DFT results

Compound	Space group	Theory	E_mix (ref. LaAlO₃ and YAlO₃, both Pm3̄m) [meV atom⁻¹]
LaYAl₂O₆	P4/mmm	DFT-PBEsol	3.901